Computed values

formula	space group	case	method	remark	formation energy [eV]
MgLa$_{2}$InN	No. 123	neutral indium self-interstitial, vs. pure elements, 30 atoms/cell	hybrid DFT (HSE06)	doubtful: it includes the strain energy of another functional's geometry	2.58
Ga$_{2}$SSe$_{2}$	No. 109	neutral gallium self-interstitial, vs. pure elements, 50 atoms/cell	mBEEF	doubtful: it includes the strain energy of another functional's geometry	2.11
SrAu$_{10}$Zn$_{2}$	No. 2	neutral zinc self-interstitial, vs. pure elements, 26 atoms/cell	DFT (r2SCAN)	-	0.61
Hf$_{8}$C$_{3}$N$_{2}$	No. 12	neutral hafnium vacancy defect (next to 3 C and 1 N), vs. pure elements, 26 atoms/cell	DFT (PBEsol)	-	5.35
Ga6Te3Se2S	Cm	neutral Se vacancy (site 2 of 2), 36-atom cell, from the pure elements	DFT (LDA)	doubtful: it includes the strain energy of another functional's geometry	3.04
K$_{2}$NbCl$_{6}$	No. 164	neutral niobium self-interstitial, vs. pure elements, 27 atoms/cell	DFT (LDA)	doubtful: it includes the strain energy of another functional's geometry	-0.23
Nb$_{5}$W$_{2}$	No. 139	neutral niobium vacancy defect (site 1 of 3), 35-atom supercell, W-rich conditions	DFT (r2SCAN)	-	2.98
Ca2Pt3InAl4	P-4m2	neutral Ca interstitial, 30-atom cell, from the pure elements	rev-vdW-DF2	doubtful: it includes the strain energy of another functional's geometry	2.36
CuI	-	neutral copper vacancy defect in a sheet, 36-atom supercell, I-rich conditions	r2SCAN+D3(BJ)-ATM	-	-0.69
ZrCu$_{2}$Sn	No. 194	neutral hydrogen interstitial, vs. pure elements, 32 atoms/cell	r2SCAN+SOC	doubtful: it includes the strain energy of another functional's geometry	0.77
Cd5S2Se2Te	P1	neutral Te-on-Se antisite (site 2 of 2), 30-atom cell, from the pure elements	DFT (r2SCAN)	-	0.52
BaMn$_{2}$Sn$_{2}$	No. 139	neutral helium interstitial, vs. pure elements, 25 atoms/cell	DFT (PBEsol)	-	1.63